{"compound": "Sc2CrN3", "space_group": "I4/mmm", "method": "HSE06", "remark": "not the ground state; doubtful", "calculated energy band gap [eV]": 0.70}
{"compound": "BaSi6N8O", "space_group": "Imm2", "system": "-1.2% isotropic strain within the (001) plane", "method": "B3LYP", "calculated energy band gap [eV]": 6.11}
{"compound": "Li5AuO2Te", "space_group": "P4/mmm", "method": "HSEsol", "calculated energy band gap [eV]": 1.80}
{"compound": "Zn3NF3", "space_group": "Pm-3m", "method": "HSE06", "calculated energy band gap [eV]": 2.79}